DFT results

Q: What does HSE06 give for TiVZn4 (F-43m, no. 216) (remark: not the ground state)?
A: The atomic volume is 15 Å^3/atom.

Task: estimate the PBEsol result for Ni5Pb (Cmmm, no. 65).
Answer: atomic volume 12 Å^3/atom

Q: What does PBEsol give for Cd4S3Te (Pm, no. 6)?
A: The atomic volume is 27 Å^3/atom.

Q: What does LDA give for CaCd2GeSi (I4mm, no. 107)?
A: The atomic volume is 21 Å^3/atom.

Q: What does PBEsol give for TiMoGe4 (Cmmm, no. 65)?
A: The atomic volume is 15 Å^3/atom.

Q: What does r2SCAN give for Ag3CuAl2 (P3m1)?
A: The atomic volume is 16 Å^3/atom.

Task: estimate the PBEsol result for Sb4GaNAs4 (I-4, no. 82).
Answer: atomic volume 23 Å^3/atom

Task: estimate the SevenNet-l3i5+D3(BJ) (machine-learned potential) result for BaSb2B2O7 (R32, no. 155).
Answer: atomic volume 14 Å^3/atom

Q: What does rVV10 give for ScV3O4Cl4 (Fmm2, no. 42)?
A: The atomic volume is 17 Å^3/atom.

Q: What does optB88-vdW give for CdZnS2 (R3m, no. 160)?
A: The atomic volume is 23 Å^3/atom.

Q: What does PBEsol give for AlInGa2N3As (Cm, no. 8)?
A: The atomic volume is 14 Å^3/atom.

Task: estimate the PET-OMAD-S (machine-learned potential) result for La4Ag3Zn (P4/mmm, no. 123).
Answer: atomic volume 26 Å^3/atom